Crystal  Space group  Functional  HSE06 mean altermagnetic band splitting [eV]
Mn2O4Si  #62  HSE  0.021